First-principles data

| compound | space group | case | functional | remark | result |
|---|---|---|---|---|---|
| intermetallic TiMoAl₄ | Amm2 | ε_biax = -2% in the (010) plane | EAM (force field) | doubtful: it relaxed to a cell whose proportions differ from the given one's by over 8% | E_strain 2.493 meV atom⁻¹; mean in-plane stress (negative in compression) -1.209 GPa |
| Co3O4 | Fd-3m | +1.5% uniaxial strain along [001] | DFT-PBE | doubtful | E_strain 0.491 meV atom⁻¹; σ (uniaxial, tension positive) 1.409 GPa |
| Mg4HfSiO8 | F-43m | - | DFT-PBEsol | without LO-TO splitting | maximum zone-center phonon frequency (no LO-TO splitting) 840 cm⁻¹ |
| Al₃NPSb | Cm | - | PBEsol+D3 | - | calculated E_gap 0.00 eV |
| ordered Ga₀.₆₂₅Al₀.₃₇₅Se | P3m1 | +3% biaxial strain parallel to (0001), zero out-of-plane strain | PBE+D3(BJ) | - | calculated direct gap Eg,dir 0.675 eV |
| anatase-type SnO2 | I41/amd | - | GLLB-SC | - | orientationally averaged effective hole mass (harmonic average) 4.187 m_0 |
| barium calcium zirconium oxide (BaCaZr₂O₆) | Amm2 | - | DFT-PBEsol | without LO-TO splitting | maximum zone-center phonon frequency (no LO-TO splitting) 767 cm⁻¹ |
| ordered Cd₀.₅Zn₀.₅Se | P3m1 | - | Stillinger-Weber (force field) | without LO-TO splitting | maximum zone-center phonon frequency (no LO-TO splitting) 318 cm⁻¹ |
| intermetallic Ru₃CoNi₄ | P2/m | [001], [010] shear strain component = +1.12% | DFT-PBEsol | - | avg. NN distance rNN 2.510 angstrom; shortest Ru nearest-neighbour distance 2.510 angstrom; longest Ru–neighbour distance in the first coordination sphere 2.584 angstrom |
| Janus SnSSe | P3m1 | - | GW (G₀W₀@LDA) | - | calculated direct gap Eg,dir 1.656 eV |
| titanium tungsten molybdenum carbide (TiWMoC₂) | R3m | - | PET-OMat-S (machine-learned potential) | - | lowest zone-center optical phonon frequency (negative if imaginary) 108.0 cm⁻¹ |
| WTe₂ (tungsten(IV) telluride) | - | 2D form, uniaxially strained by +1.5% along a shortest lattice vector | SCAN | - | electron effective mass 0.27 m_0 |
| SnGeSb₄Se₈ | Cm | - | PET-OMat-S (machine-learned potential) | without LO-TO splitting | maximum zone-center phonon frequency (no LO-TO splitting) 205 cm⁻¹ |
| tungsten molybdenum nitride (WMoN) | P2/m | [010], [100] shear strain component = +4.5% | DFT-r2SCAN | - | avg. NN distance rNN 2.146 angstrom; shortest W nearest-neighbour distance 2.138 angstrom; longest W–neighbour distance in the first coordination sphere 2.159 angstrom |
| AgGaSe2 | P3m1 | - | DFT-PBE | - | mean density of states in a window of roughly ±0.2 eV centred on EF 0.257 states/eV per atom |
| intermetallic CoCu₂Al | Cmmm | - | SevenNet-l3i5 (machine-learned potential) | - | bulk modulus 162 GPa |